DFT-r2SCAN predicts that BaLaPt2 in P4/mmm, #123 (remark: metallic, and in good metals electrons carry most of the heat) has a B/G ratio of 3.11, a P-wave velocity VP of 2.97 km/s, a S-wave velocity VS of 1.41 km/s, an average sound speed v_avg of 1.59 km/s, a Debye temperature TD of 159 K and a minimum lattice contribution to the thermal conductivity of 0.36 W/mK.

DFT-r2SCAN predicts that YCu2In3 in P6/mmm has a reflectance at 450 nm of 58 %, a reflectance at 550 nm of 62 %, a reflectance at 633 nm of 65 % and a reflectance at 650 nm of 65 %.